| Crystal | Space group | System | Method | Remark | Result |
|---|---|---|---|---|---|
| LiBiO2(OH)2 | Pm | - | r²SCAN+D4 | - | G-modulus 28 GPa; E 72 GPa |
| monoclinic Sr2CaAl2As2P2 | C2/c | - | r2SCAN meta-GGA | - | density 3.57 g/cc; decomposition energy (negative if stable) -16 meV atom⁻¹; cohesive energy 4.03 eV/atom |
| triclinic Ba15BiCu8W8O48 | P1 | - | r²SCAN+U | - | electronic DOS g(EF) 0.082 per eV per atom |
| rhombohedral ZnBe4Te5 | R3m | H_i | r²SCAN, against HSE06's band edges | - | donor energy level below the bottom of the conduction band 1.89 eV; acceptor transition level relative to the valence band maximum 0.56 eV; deepest defect level measured from the nearest band edge 0.56 eV; formation energy of H_i⁺ at the VBM relative to H2 gas 1.64 eV |
| orthorhombic WMn2B4 | Immm | - | r2SCAN meta-GGA | - | E_f -0.4 eV/atom |
| orthorhombic Na2Sb2HTe2O12F | Imm2 | - | HSEsol | - | atomic volume 13 Å³ per atom |
| monoclinic LaCuTeS | P21/c | - | r²SCAN+rVV10 | - | bulk elastic modulus 69 GPa |
| orthorhombic Pd13Tl3 | Pmm2 | - | r2SCAN meta-GGA | - | E_f -0.2 eV/atom |
| monoclinic Na2Mn2Si2O7 | P21/c | - | r²SCAN+U | - | site magnetic moment (max.) 4.10 μ_B; μ_0M_s 0.00 T; energetic preference for ferromagnetism over the lowest-lying alternative ordering -17 meV per magnetic atom |
| trigonal In8SeS5Cl6 | P31m | - | r²SCAN+rVV10 | - | atomic volume 27 Å³ per atom |
| tetragonal CaB2C2 | P4/mbm | - | r2SCAN meta-GGA | - | calculated band gap Eg 0.0 eV |
| orthorhombic MnTe2 | Pnnm | - | r2SCAN meta-GGA | another defect is cheaper | lowest energy change on exchanging the positions of two dissimilar atoms 2.64 eV |
| PdAlIrSiTe2 | P21/c | - | r²SCAN+rVV10 | - | density 8.45 g/cc; cohesive energy 4.75 eV/atom |
| Fr2Mo2O7 | P-1 | (001) surface | r2SCAN meta-GGA | - | specific surface energy 0.1 J/m² |
| rhombohedral Sr3Nb2O8 | R-3m | (01-15)-oriented surface | r²SCAN+rVV10 | about 0.8 eV more on a face of like energy; the crystal distorts in a learned potential | depth of the conduction band minimum below the vacuum level in semilocal DFT 1.75 eV; semilocal ionisation potential IP = E_vac − EV 6.66 eV |
| cubic Pm2Ti2O7 | Fd-3m | (110)-oriented surface | r2SCAN meta-GGA | - | specific surface energy 1.0 J/m² |